According to r2SCAN+D3(BJ), tetragonal V6Na3N11 (P4bm) has a calculated smallest valence-to-conduction band gap at the same k-point of 1.402 eV.